{"formula": "rhombohedral In5N2P3(11-20)", "sg": "#160", "case": "film thickness 7.8 Å", "xc": "PBEsol", "ionization potential (IP) [eV]": 5.25}
{"formula": "trigonal SnSi3(11-20)", "sg": "#156", "case": "hydrogen-terminated film, 12.2 Å thick", "xc": "LDA", "ionization potential (IP) [eV]": 4.55}
{"formula": "alpha-CsHF2", "sg": "I4/mcm", "case": "(100) surface, 6.1 Å film", "xc": "HSE06@PBE", "ionization potential (IP) [eV]": 9.37}
{"formula": "GeSi2C2Sn", "sg": "P3m1", "case": "(11-20) surface, 5.2 Å film", "xc": "PBEsol", "ionization potential (IP) [eV]": 4.56}